Computed values

## MgCd3S2Se2 [R3m, rhombohedral]
DFT-r2SCAN results
V/N: 21.0 Å^3/atom

## Ti2NbPd [Fm-3m, cubic]
DFT-HSE06 results
V/N: 15.9 Å^3/atom

## CdHgSTe [R3m, rhombohedral], biaxially strained by -2.4% in the (10-10) plane
rev-vdW-DF2 results
V/N: 30.6 Å^3/atom

## Li3OI [Pm-3m]
DFT-r2SCAN results
V/N: 14.0 Å^3/atom

## HfTi2Ru3Al6 [Imm2, orthorhombic]
DFT-r2SCAN results
V/N: 14.8 Å^3/atom

## PbLaAuSeTe2 [Cmcm, orthorhombic]
MACE-MPA-0 (machine-learned potential) results
V/N: 30.3 Å^3/atom

## Zr2ZnIn [P4/mmm, tetragonal]
DFT-PBEsol results
V/N: 19.5 Å^3/atom

## NaLiZnSeS [Cm]
LDA+U results
V/N: 18.0 Å^3/atom

## HfPdZn2 [F-43m]
DFT (LDA) results
V/N: 15.0 Å^3/atom

## P4O2S2TeSe [Cm, monoclinic]
rVV10 results
V/N: 20.2 Å^3/atom

## zinc-blende GaSb [F-43m], +1.5% biaxial strain in the (110) plane
PET-OMat-S+D3(BJ) (machine-learned potential) results
V/N: 29.4 Å^3/atom

## V3RuN [Pm-3m, cubic]
DFT-r2SCAN results
V/N: 11.8 Å^3/atom